Simulation summary

At the DFT-PBEsol level, MoWSi4 (space group Pmmn) (2/2 superlattice) shows a density of states N(E) averaged over approximately EF ± 0.4 eV of 0.123 states/eV per atom. According to LDA (VWN), PdCl2 (space group R-3m) (remark: doubtful) has a density of states N(E) averaged over approximately EF ± 0.4 eV of 1.505 states/eV per atom. According to DFT-PBEsol, MnCoPtNi (space group P4/mmm) has a density of states N(E) averaged over approximately EF ± 0.4 eV of 1.173 states/eV per atom, a spin polarisation in the vicinity of the Fermi level of -5.20 % and a largest atomic spin magnetic moment of 3.075 μB. At the rev-vdW-DF2 level, PdBrCl (space group P3m1) (3/3 superlattice) (remark: doubtful) shows a density of states N(E) averaged over approximately EF ± 0.4 eV of 1.423 states/eV per atom. At the DFT-PBEsol level, SrEuSi4 (space group I-4m2) shows a density of states N(E) averaged over approximately EF ± 0.4 eV of 1.003 states/eV per atom, a spin polarisation in the vicinity of the Fermi level of 72.29 % and a largest atomic spin magnetic moment of 6.471 μB. According to DFT-PBEsol, TaWSi2C4 (space group I-4) (1/1 superlattice) has a density of states N(E) averaged over approximately EF ± 0.4 eV of 0.546 states/eV per atom. At the DFT-r2SCAN level, HfCo2Ge (space group P4/mmm) shows a density of states N(E) averaged over approximately EF ± 0.4 eV of 0.707 states/eV per atom. At the DFT-PBE level, MoNi3 (space group Pmmn) shows a density of states N(E) averaged over approximately EF ± 0.4 eV of 0.799 states/eV per atom. At the DFT-PBE level, SrNaIn2 (space group Fm-3m) shows a density of states N(E) averaged over approximately EF ± 0.4 eV of 0.530 states/eV per atom. According to MS2, TaWGeSi3 (space group Cm) has a density of states N(E) averaged over approximately EF ± 0.4 eV of 0.239 states/eV per atom. According to BLYP, Cu6PdRhN2 (space group P4/mmm) (2/2 superlattice) (remark: doubtful) has a density of states N(E) averaged over approximately EF ± 0.4 eV of 0.442 states/eV per atom. According to r²SCAN+rVV10, MoTaSe2S2 (space group P3m1) (4/4 superlattice) (remark: doubtful) has a density of states N(E) averaged over approximately EF ± 0.4 eV of 0.343 states/eV per atom. At the DFT-r2SCAN level, CoNiAg2Cu4 (space group P4/mmm) (1/1 superlattice) (remark: not the ground state) shows a density of states N(E) averaged over approximately EF ± 0.4 eV of 0.393 states/eV per atom, a spin polarisation in the vicinity of the Fermi level of -20.42 % and a largest atomic spin magnetic moment of 1.883 μB. At the WC level, Ti2TaNbCu2Ru2 (space group Pmm2) (2/2 superlattice) shows a density of states N(E) averaged over approximately EF ± 0.4 eV of 0.737 states/eV per atom. According to DFT-PBEsol, MoB4 (space group Immm) has a density of states N(E) averaged over approximately EF ± 0.4 eV of 0.101 states/eV per atom. According to PBE+D3(BJ), MoReS2Se2 (space group Cm) has a density of states N(E) averaged over approximately EF ± 0.4 eV of 0.398 states/eV per atom.